Simulation summary

With hybrid DFT (HSE06), we obtain for an O atom (bonded to 2 Hf at 1.95 to 2.06 Å with an angle of 107°; 2.0 Å from the defect's centre; 3.1 Å into the amorphous HfO2 from the SiO2/HfO2 interface nearest the channel's upper face) at an O vacancy (charge +2; 4.5 Å into the amorphous HfO2 from the SiO2/HfO2 interface nearest the channel's upper face) in a stack of HfO2/SiO2 bilayer on (001) silicon (remark: one small model of the interface; includes a wider rearrangement of the stack) an intrinsic-atomic-orbital (IAO) charge of O (ground state) of -0.78 e.
Calculations on an O atom (bonded to 2 Ge at 1.74 to 1.76 Å with an angle of 135°; 2.2 Å from the defect's centre; 0.2 Å into the amorphous GeO2 from the interface) at an O vacancy (charge 0; 0.9 Å into the Ge from the interface) in a stack of GeO2 on (001)-oriented Ge with hybrid DFT (HSE06) (remark: one small model of the interface) yield an intrinsic-atomic-orbital (IAO) charge of O (ground state) of -0.82 e.
Calculations on an O atom (bonded to 4 Hf at 2.09 to 2.26 Å; 2.5 Å from the defect's centre; 3.9 Å into the amorphous HfO2 from the interface) at an O vacancy (charge 0; 5.3 Å into the amorphous HfO2 from the interface) in a stack of HfO2 on Si(001) with hybrid DFT (HSE06) (remark: one small model of the interface) yield an intrinsic-atomic-orbital (IAO) charge of O (ground state) of -0.75 e.
Calculations on an O atom (bonded to 2 Si at 1.63 Å with an angle of 129°; 2.8 Å from the defect's centre; 2.1 Å into the amorphous SiO2 from the interface) at an O dangling bond (backed by one Si) with added OH (charge 0; 3.0 Å into the amorphous SiO2 from the interface) in a stack of SiO2 on (001)-oriented Si with hybrid DFT (HSE06) (remark: one small model of the interface) yield an intrinsic-atomic-orbital (IAO) charge of O (ground state) of -0.91 e.